- monoclinic HfO2 (space group P21/c, no. 14), Ir dopant on a Hf site (Ir_Hf), charge 0, spin 1/2, about C1 symmetry, nucleus: O with 1 Ir at 2.13 Å and 3 Hf at 2.17 to 2.32 Å, 2.13 Å from the atom with the most spin: HSE06 hybrid DFT net p-electron spin within the atom's projector augmented-wave sphere 0.009 electrons
- sinoite (Si2N2O), complex of a F dopant on an O site and antisite O on the N sublattice (F_O–O_N), charge +1, spin 1/2, about C1 symmetry, nucleus: O with 2 Si at 1.60 to 1.63 Å, 3.78 Å from the atom with the most spin: HSE06 hybrid DFT (remark: this charge is never the stable one) net p-electron spin within the atom's projector augmented-wave sphere 0.002 electrons